InP(110)/cubic CdSe(110) heterointerface by r²SCAN+rVV10 with HSE06 band edges → barrier height for holes going from InP to CdSe 0.36 eV
Pb(001)–rutile-type GeO2(101) interface by r²SCAN+rVV10 with HSE06 band edges → n-type Schottky barrier 0.63 eV
hexagonal Co(0001)/SiC(110) [F-43m] interface by r²SCAN+rVV10 → minimum atom–atom distance between film and substrate 2.04 Å, dipole-induced potential shift at the interface 0.05 eV
Tc(10-10)/LiTa3O8(010) interface by r²SCAN+rVV10 → minimum atom–atom distance between film and substrate 2.01 Å, dipole-induced potential shift at the interface -0.67 eV